Simulation summary

Compound & Case & Functional & Remark & Oxygen-17 quadrupolar coupling C_Q [MHz] \\
\hline
InGaZnO4 in the amorphous phase & O atom (bonded to 1 In, 1 Ga and 2 Zn; 3.38 Å from the defect) at interstitial H (charge -1; as H on metal; nearest metals Zn at 1.6 Å, In at 1.9 Å, Zn at 2.6 Å, Ga at 3.0 Å and In at 3.3 Å) & LAK on r2SCAN geometries & such values missed their lab check; a learned potential made the glass; usually not the lowest form at this charge & 3.07 \\